{"formula": "α-cristobalite SiO2(101) with 4.9 single silanols per nm²", "case": "band of the Si-O stretch of OH bonded to Si (the higher in wavenumber of 2 such; one mode per cell) at the reacting site after the step O-SiMe3* + SiH2(NEt2)2 → O-SiH2(NEt2)* + SiMe3(NEt2) (earlier: SiMe3(NMe2) binds at O-H and loses NMe2 as HNMe2), 1.6 nm² cell", "xc": "r2SCAN+rVV10", "remark": "not checked against measurements; the product may have lower forms", "integrated IR absorption intensity per cell, polarised along the surface normal [km/mol]": 150}